[DFT-r2SCAN] La6GeSe5 in C2/m, P_Se defect (site 3 of 3), 1 out of 15: substitution energy = 0.65 eV
[r2SCAN+rVV10] W7Ta in P4/mmm, Zr_Ta defect, 1 out of 4: substitution energy = 0.75 eV
[DFT-PBEsol] Fe3Te8 in R-3, Cr_Fe defect, 1 out of 9: substitution energy = 0.27 eV
[SevenNet-l3i5 (machine-learned potential)] Al3CuNiPt3 in R3, Pd_Ni defect, 1 out of 4: substitution energy = -0.46 eV
[DFT-PBEsol] InIr2Nb2 in P4/mbm, Ge_In defect, 1 out of 6: substitution energy = 0.42 eV
[DFT-HSE06] CuAl2-type In2Ag, vanadium-for-In substitution, 1 out of 16: substitution energy = 0.64 eV
[r2SCAN+rVV10] Tl2GeSe3 in P-1, B_Ge defect, 1 out of 6 (remark: doubtful: it includes the strain energy of another functional's geometry): substitution energy = 1.19 eV
[BEEF-vdW] Cu3Pt in Pm-3m, Be_Pt defect, 1 out of 8 (remark: doubtful: it includes the strain energy of another functional's geometry): substitution energy = 0.54 eV